With r2SCAN meta-GGA, we obtain for LiMnSnS4 (Imma) a distance to the next valence band of its spin of 0.75 eV.